DFT results

compound	case	method	remark	log10 uptake rate on W(110) minus log10 uptake rate on Si3N4 at 250 °C	log10 uptake rate on W(110) minus log10 uptake rate on Si3N4 at 400 °C	log10 uptake rate on W(110) minus log10 uptake rate on Si3N4 at 550 °C
bare W(110) versus amorphous Si3N4 with 4.3 NH2 and 4.3 NH per nm²	initial uptake of WCl5 after the inhibitor aniline (100 Pa; a layer with a one-molecule gap in each cell wherever it stays), precursor at 10 Pa	transition-state theory on rev-vdW-DF2//r2SCAN+rVV10 (no better than guessing on published processes)	this method missed its lab check on sticking probabilities; first steps on ideal surfaces, not a film's selectivity; one patch of a glass that a learned potential made; the slab has a lower form; this approach missed its lab check on selectivity; uptake on W(110) may be too high	0.0	0.0	0.0